Calculated properties

LaRh2Ge2 in I4/mmm, no. 139 was studied in PBEsol, where its theoretical bandgap energy equals 0.00 eV.